Simulation summary

At the DFT-PBEsol level, RbAgHgTe$_2$ (space group C2/m, No. 12) (remark: without LO-TO splitting) shows a maximum zone-center phonon frequency (no LO-TO splitting) of 151 cm-1.

According to MGGAC, VMo$_2$CrN$_4$ (space group P-6m2, No. 187) has a N(E) within ~0.4 eV of E$_F$ of 0.491 states/eV per atom.

At the DFT-HSE06 level, ordered Li$_3$As$_{0.5}$P$_{0.5}$ (space group Amm2, No. 38) shows a theoretical bandgap energy of 1.2 eV.

According to AM05, the (101) surface of scheelite-type CaMoO4 (space group I41/a) (4.7 Å film) has an ionization energy of 6.8 eV.

At the DFT-PBEsol level, neutral antisite hafnium on the rhodium sublattice in Hf$_3$Rh$_2$In$_3$ (space group P31m, No. 157) (supercell size: 48 atoms, reference: pure elements) shows a formation energy of 3.4 eV.

According to HSEsol, a substitutional gold impurity at the platinum site in Ca$_2$PtSi (space group R3m, No. 160) (1 out of 7) has a N(E) within ~0.4 eV of E$_F$ of 0.497 states/eV per atom.

According to MACE-MPA-0 (machine-learned potential), Mn$_3$FeCoPd$_2$Ni (space group C2/m, No. 12) has a Debye characteristic temperature from elastic data of 323.7 K.

At the DFT-PBEsol level, VMoAs4 (space group Cm) shows a N(E) within ~0.4 eV of E$_F$ of 0.449 states/eV per atom.

According to DFT-r2SCAN, the (110) surface of Ba2SrSeO6 (space group Fm-3m) (11.8 Å film) has a surface energy σ of 1.2 J/m2.

According to r²SCAN+D3(BJ)-ATM, neutral nitrogen in an interstitial position in Y$_4$PdGa$_{12}$ (space group Im-3m, No. 229) (supercell size: 34 atoms, reference: pure elements) (remark: doubtful) has a formation energy of 0.6 eV.

According to DFT-r2SCAN, the (11-20) surface of Al2B3P4As (space group R3m) (5.2 Å film) (remark: doubtful: the cells may differ in a second way, such as a distortion that only some of them made, so their differences needn't come from the stated change) has a minimum nearest-neighbour distance of 1.829 Å.

According to DFT-r2SCAN, a (10-10)-oriented MgIn$_2$ surface (space group P-62m, No. 189) (film thickness 4.8 Å) has a surface energy σ of 0.5 J/m2.